Calculations on Bi2Te2S on Cu2WS4 with r2SCAN+rVV10 with HSE06 band edges yield a conduction band offset of the top layer with respect to the bottom layer of -1.177 eV.

Calculations on BiTeCl on MoTe2 with r2SCAN+rVV10 with HSE06 band edges (remark: unreliable, as it has next to no gap) yield a conduction band offset of the top layer with respect to the bottom layer of -2.066 eV.

With r2SCAN+rVV10 with HSE06 band edges, we obtain for a vertical GeSe/PbI2 heterostructure of monolayers a conduction band offset of the top layer with respect to the bottom layer of 1.156 eV.

Calculations on Bi2Te2Se on HfNBr with r2SCAN+rVV10 with HSE06 band edges yield a conduction band offset of the top layer with respect to the bottom layer of -1.040 eV.

Calculations on a vertical TiNBr/Bi2Te2Se heterostructure of monolayers with r2SCAN+rVV10 with HSE06 band edges (remark: unreliable, as it has next to no gap) yield a conduction band offset of the top layer with respect to the bottom layer of -0.243 eV.

Calculations on a vertical Bi2Te3/MoSSe heterostructure of monolayers with r2SCAN+rVV10 with HSE06 band edges yield a conduction band offset of the top layer with respect to the bottom layer of -1.484 eV.

With r2SCAN+rVV10 with HSE06 band edges, we obtain for BiI3 on In2Se3-tet a conduction band offset of the top layer with respect to the bottom layer of -0.768 eV.

Calculations on a vertical BiTeI/W0.25Mo0.75S2 heterostructure of monolayers with r2SCAN+rVV10 with HSE06 band edges yield a conduction band offset of the top layer with respect to the bottom layer of -1.242 eV.

Calculations on WSe2 on BiTeI with r2SCAN+rVV10 with HSE06 band edges (remark: unreliable, as it has next to no gap) yield a conduction band offset of the top layer with respect to the bottom layer of 1.784 eV.

Calculations on a vertical BiOBr/Bi2Se3 heterostructure of monolayers with r2SCAN+rVV10 with HSE06 band edges yield a conduction band offset of the top layer with respect to the bottom layer of 0.575 eV.

With r2SCAN+rVV10 with HSE06 band edges, we obtain for a vertical MoSeTe/Bi2Se3 heterostructure of monolayers (remark: unreliable, as it has next to no gap) a conduction band offset of the top layer with respect to the bottom layer of 1.952 eV.

With r2SCAN+rVV10 with HSE06 band edges, we obtain for a vertical PbI2/ZrSe3 heterostructure of monolayers a conduction band offset of the top layer with respect to the bottom layer of 0.245 eV.